DFT results

| compound | space group | functional | V/N [Å³ per atom] |
|---|---|---|---|
| tetragonal ZrTaNbN | P4/nmm, no. 129 | PET-OMat-S (machine-learned potential) | 15.5 |
| monoclinic FeCo4NiPd2 | Cm, no. 8 | GGA-PBEsol | 11.7 |
| orthorhombic Zr3GeO | Cmcm, no. 63 | GGA-PBEsol | 16.3 |
| Hf3TiMo8 | P-4m2 | r²SCAN | 17.7 |